Task: estimate the HSE06-D3(BJ)//r²SCAN+rVV10 result for the reaction SiH3* → SiH2* + H* (decomposition of an adsorbed fragment; the group's H moves to a surface Si atom that is three or more bonds from its site, and its Si atom bonds to a surface Si atom that is bonded to its site) at the two atoms of one dimer (Si-SiH3 and Si-H) on Si(001)-(2×1), otherwise clean, 1 subsurface Ge atom under the site (periodic surface cell, 2.36 nm²) (remark: r2SCAN+rVV10 missed its lab check on barriers; a bare dimer is flat rather than buckled in some state; a spin crossing wasn't calculated; a structure isn't fully relaxed; its electronic state is in doubt).
Answer: activation energy 1.07 eV

Task: estimate the HSE06-D3(BJ)//r²SCAN+rVV10 with a ωB97M-V cluster correction result for the etch step (*O)SiF3 + HCOOH(g) → *OH + SiF3(OCHO)(g) (HCOOH breaking the last Si-O back bond; once the site has reacted with 2 HF) on a-SiO2 (4.1 OH/nm²) (Si center with bond distances of 1.56, 1.57 and 1.57 Å to F and 1.60 Å to O before reaction, 1.60 Å bond cleaved, 1.45 nm² simulation cell) (remark: not checked against measurements; one patch of a glass that a learned potential made; one site of one small amorphous model; the surface is metastable, as it has a lower form).
Answer: pre-reaction adsorption energy (negative = favorable) -0.61 eV, reaction energy from separated reactants to separated products 0.62 eV and ΔE (separated reactants → adsorbed products) 0.21 eV

Task: estimate the r²SCAN+rVV10 with HSE06 band edges result for the tantalum interstitial (Ta_i) in zinc-blende indium arsenide (atoms exchanged with reservoirs of the pure elements) (remark: a lower state may be missing; an unsure finite-size correction; not checked against measurements).
Answer: midgap formation energy 2.78 eV and ground-state defect charge for E_F − E_V = E_g/2 4 e

Task: estimate the LAK ΔSCF on r²SCAN geometries result for an O atom (bonded to 1 Ti at 2.01 Å and 3 Zr at 2.30 to 2.48 Å; 4.0 Å from the defect's centre; 2.1 Å into the monoclinic ZrO2(010) from the electrode's outer plane) at an O vacancy (2.0 Å into the monoclinic ZrO2(010) from the electrode's outer plane) in a stack of monoclinic ZrO2(010) sandwiched between TiN(001) electrodes with an excess of 5.5 O atoms/nm² (remark: atoms' shifts narrowly missed their lab check; one small model of the interface; includes a wider rearrangement of the stack; atoms move off their sites; the defect has rebonded away from its first site).
Answer: ΔE_B(O 1s) relative to the same atom in the defect-free system -0.14 eV

Task: estimate the HSE06-D3(BJ)//r²SCAN+rVV10 result for the reaction [C6H6N]* + MoOCl4 → Cl* + [C6H6N]MoOCl3 at a full inhibitor layer of aniline (bound by aniline + OH* → C6H6N* + H2O; 4.5 per nm²) on a-Al2O3 (7.2 OH/nm²) (simulation cell cross-section 1.11 nm²) (remark: not checked against measurements; a higher saddle may lie on the way; from a constrained structure, not a true saddle; its electronic state is in doubt; one patch of a glass that a learned potential made; the constraint may raise the top; the slab has a lower form).
Answer: energy of the transition state with respect to the separated reactants 2.56 eV

Q: What does HSE06 hybrid DFT give for m-phase ZrO2 (P21/c) containing zinc at 3.12% and tungsten at 3.12% of all cations (cell and ions relaxed to zero stress, single Zr30ZnWO64 SQS cell) (remark: not checked against measurements)?
A: The calculated band gap (counting any defect levels) is 3.91 eV.

Task: estimate the LAK on r²SCAN geometries result for an In atom (with a share of the trapped electrons; neighbours O at 2.16, 2.23, 2.33 and 2.64 Å; nearest metal In at 3.03 Å; 3.27 Å from the defect) at an O vacancy holding one H (charge -1; as H on metal; the missing O was bonded to 2 In and 1 Ga; nearest metals Ga at 2.0 Å, In at 2.7 Å, In at 3.0 Å, In at 3.1 Å and In at 3.4 Å) in amorphous In-Ga-Zn oxide (In:Ga:Zn = 10:1:1) (remark: such values missed their lab check, which had only other elements; a learned potential made the glass; it may ionize in a larger cell; metals trap two of the electrons, and in HSE06 such forms are almost never as stable as charge +1; includes a lasting rearrangement of the glass).
Answer: ¹¹⁵In C_Q -192 MHz and asymmetry parameter of the nuclear quadrupole interaction 0.34

Task: estimate the LC-ωPBE-D3(BJ)/SMD//B3LYP-D4 result for the aqueous-phase scission of the Si-C linkage by F⁻ in the Si(OSiH3)3-CH3 cluster representing a low-κ organosilicate dielectric (microsolvated by 3 extra waters, 1 mol/L etchant, associative route) (remark: this method missed its lab check; the change with temperature is unreliable; B3LYP-D4 and ωB97M-V disagree, so the saddle may be misplaced).
Answer: base-10 logarithm of the per-bond Eyring rate in s⁻¹ at 80 °C and an etchant concentration of 1 mol L⁻¹ -18.7